DFT results

When the (001) surface of NiH [Fm-3m] (9.2 Å film) is calculated with LDA, the electron work function is 5.24 eV.